At the r2SCAN+rVV10 level, a freestanding Hf0.5Zr0.5O2 membrane with (001) faces and 6 cation layers, derived from the monoclinic P21/c polymorph (Hf and Zr in alternate planes, with 1 × (O replaced by 2 F) on each face per 27 Å² cell) (remark: not checked against measurements; the k-mesh can miss a band edge) shows an EEA from the bulk CB edge on the high-vacuum-level side of the film of 3.40 eV and an electron affinity χ of the lower-E_vac face, referenced to the bulk conduction band minimum of 3.33 eV.